Calculated properties

We ran DFT-HSE06 on MgCd₂S₃ [P3m1, No. 156] ((0001) in-plane biaxial strain of -3%) and found that its computed band gap is 2.5 eV.
We ran HSE06+D3(BJ) on Sb₂AsS₂ [C2/m, No. 12] (at 3 GPa) (remark: doubtful: the gap is so narrow that the bands may be crossed or inverted) and found that its computed band gap is 0.1 eV.
We ran DFT-PBEsol on ordered Ga₀.₂Sc₀.₈N [I4/m, No. 87] and found that its formation energy is -1.7 eV per atom.
We ran DFT-PBEsol on MgV₂S₆ [C2/m, No. 12] and found that its volume is 22 Å³ per atom.
We ran DFT-PBEsol on YAlO₃ (yttrium orthoaluminate) [R3̄c, No. 167] ((0001) in-plane biaxial strain of -1.2%) and found that its energy relative to the unstrained cell is 4.868 meV/atom and its mean in-plane stress, positive in tension is -6.216 GPa.
When ordered Zr₃In₀.₅Al₀.₅ [Pm3̄, No. 200] is calculated with DFT-PBEsol, the volume is 21 Å³ per atom.
We ran DFT (LDA) on ZrMoS₄ [Pm, No. 6] ((001) plane strained biaxially by +3%, remaining dimensions unchanged) and found that its computed band gap is 0.0 eV.
We ran AM05 on CaZnSiTe₄ [I4̄, No. 82] and found that its shear modulus (Hill average) is 9.60 GPa, its Young's modulus (Hill average) is 24.40 GPa, its highest zone-centre vibration of the computed cell is 371.2 cm⁻¹, its Poisson's ratio (Hill average) is 0.271, its longitudinal speed of sound in a polycrystal is 2.537 km/s and its transverse speed of sound in a polycrystal is 1.421 km/s.
We ran GLLB-SC on In2SbGaAlAs5 [Cm] (+1.5% uniaxial strain along [001]) and found that its computed smallest direct gap is 1.000 eV.
We ran r²SCAN+D3(BJ) on BiSbS₃ [Pmn2₁, No. 31] and found that its density is 5.696 g/cm³, its mean distance to the nearest neighbour is 2.568 Å, its lattice constant a is 3.910 Å, its lattice constant b is 11.47 Å, its lattice constant c is 11.10 Å and its mean distance from the S site to its first shell of neighbours is 2.658 Å.
We ran DFT (LDA) on SnReS₂Se₂ [P6̄m2, No. 187] (remark: without LO-TO splitting) and found that its highest zone-center phonon is 342 cm⁻¹.
When tetradymite-type Bi2Te2Se [R-3m] (+3.6% shear strain between [11-20] and [1-100]) is calculated with r²SCAN+D3(BJ), the energy relative to the unstrained cell is 3.747 meV/atom and the shear stress is 1.013 GPa.
When Zn₄SSeTe₂ [Cm, No. 8] (+3% strain along [010], no Poisson relaxation) is calculated with Stillinger-Weber (force field), the energy relative to the unstrained cell is 9.413 meV/atom and the uniaxial stress, positive in tension is 3.760 GPa.
We ran DFT-r2SCAN on ZrCoZn [Imma, No. 74] and found that its density of states within about 0.2 eV of the Fermi level is 1.049 states/eV per atom, its shear modulus (Hill average) is 67.89 GPa, its Young's modulus (Hill average) is 177.3 GPa, its Poisson's ratio (Hill average) is 0.306, its longitudinal speed of sound in a polycrystal is 5.482 km/s and its transverse speed of sound in a polycrystal is 2.898 km/s.
When CsKCd2As2 [P-3m1] is calculated with PET-OMat-S+D3(BJ) (machine-learned potential), the bulk modulus is 27 GPa.
When Sc4HfCu [P4/mmm] is calculated with DFT-r2SCAN, the volume is 22 Å³ per atom.